Compound	Symmetry	Case	Theory	Remark	Result
monoclinic zirconia	-	scandium-silicon pair (ScZr–SiZr)	PBE0	the host may rearrange around Sc_Zr–Si_Zr(+1)	E(1+/0) - E_VBM 0.89 eV
Sc2Se3	P-3m1	-	r2SCAN+rVV10	-	monolayer electron affinity χ 4.89 eV; layer thickness between outermost atomic planes 6.22 Å; layer strain upon isolation from the bulk 0.0 %; interlayer distance in the bulk crystal 9.49 Å; distance of closest approach between atoms of different layers 3.96 Å
CdAl4As4Se	R3m	F on Se's site, in the growth that favours it most	r2SCAN with HSE06 band edges	further charges may be stable	ΔH_f (E_F = E_VBM + E_g/2) 1.28 eV
Zn3(HPO4)(SeO3)2·H2O (1-10)	P-1	O termination above half a layer of O, half a layer of Se, H, half a layer of O, ZnSe, O and O	r2SCAN	-	height of occupied surface states above the valence-band maximum (VBM) 0.33 eV; mean of the two principal surface stresses (tension positive) 0.3 N/m